Computed values

Calculations on adsorbed SiBr4 on Si-terminated TaSi2(10-12) with r²SCAN+rVV10//rev-vdW-DF2 (remark: the same calculation in rev-vdW-DF2 missed its lab check on binding energies) yield a Gibbs free energy change on adsorption (harmonic) at 200 °C and 10 Pa of 0.75 eV, a Gibbs free energy change on adsorption (harmonic) at 300 °C and 10 Pa of 1.00 eV and a Gibbs free energy change on adsorption (harmonic) at 400 °C and 10 Pa of 1.25 eV.